Calculated properties

[PBEsol] Si host + 1 B + 1 F − 3 Si (q = −1, config. 147929): energy change from the start = -0.11 eV
[DFT (r2SCAN)] spinel cadmium indate (space group Fd-3m, No. 227): theoretical density = 6.93 g/cm^3, formation energy with respect to competing phases = -17 meV/atom, crystal binding energy relative to isolated atoms = 4.16 eV per atom [experimental value: density 6.92 g/cm³ (spinel, powder)]